Calculated properties

[r²SCAN] 1T-LiTiS2 (P-3m1), +1.6% biaxial strain in the (11-20) plane: calculated bandgap = 0.00 eV
[PBEsol+SOC] tetragonal PtS: calculated bandgap = 0.27 eV; vs experiment: band gap = 0.64 eV (tetragonal, B17, polycrystal, thermal gap, p-type)
[r²SCAN] zinc-blende GaSb: calculated bandgap = 0.38 eV; vs experiment: band gap = 0.72 eV (sphalerite)
[GGA-PBEsol] Li2PdIn intermetallic (F-43m): calculated bandgap = 0.00 eV